First-principles data

Calculations on monoclinic SnGe2CSi8 (Cm) with DFT-LDA (remark: doubtful: it includes the strain energy of another functional's geometry) yield an energy relative to the composition-weighted average of SnGe3Si8 and SnC3Si8 in their P1 forms of 90.48 meV per atom.